Ir₂Hg₅ (C2/m, monoclinic) | HSE | cell volume per atom 22 Å^3/atom
VGa (Cmcm, orthorhombic), biaxial ε∥ = -1.5%, (001) plane | CHGNet 0.3.0 (machine-learned potential) | cell volume per atom 14 Å^3/atom